Calculated properties

Task: estimate the TASK on r2SCAN geometries result for Si:As (Fd-3m, [As] = 3.9×10²⁰ cm⁻³, 0.781% of Si sites) (neutral dopants in a periodic supercell, undoped r2SCAN lattice parameters, without SOC) (remark: not checked against measurements).
Answer: valence-band shift ΔE_v relative to the undoped crystal, aligned at the host cores -0.027 eV, Bloch spectral weight of the VB edge 99 %, As share of the VB edge 0.7 %, ΔE_CBM (doped minus undoped, host cores aligned) -0.048 eV, Bloch character retained by the conduction band edge 94 % and As contribution to the conduction band minimum 3.0 %